Computed values

Crystal & Symmetry & Functional & Result & experiment \\
\hline
ordered In$_{0.75}$Ga$_{0.25}$P & Cm & DFT-PBE & density 4.472 g/cm³; mean distance to the nearest neighbour 2.483 Å; lattice constant a 13.71 Å; lattice constant b 4.129 Å; lattice constant c 7.168 Å; β of the conventional cell 99.91 ° & - \\
Hf3ZrS8 & P-4m2 & DFT-PBEsol & density 6.154 g/cm³; mean distance to the nearest neighbour 2.524 Å; lattice constant a 4.346 Å; lattice constant c 12.62 Å; mean distance from the S site to its 2 nearest neighbours 2.524 Å & - \\
ZrMoO2 & P-6 & DFT-PBE & density 7.508 g/cm³; mean distance to the nearest neighbour 2.144 Å; lattice constant a 4.992 Å; lattice constant c 6.738 Å; mean distance from the Mo site to its 6 nearest neighbours 2.254 Å & - \\
2H-indium arsenide & - & DFT (r2SCAN) & density 5.529 g/cm³; mean distance to the nearest neighbour 2.643 Å; lattice constant a 4.310 Å; lattice constant c 7.084 Å; mean distance from the In site to its 4 nearest neighbours 2.645 Å & a = 4.274 Å (wurtzite); InAs (zincblende, F-43m): density = 5.667 g/cm³ \\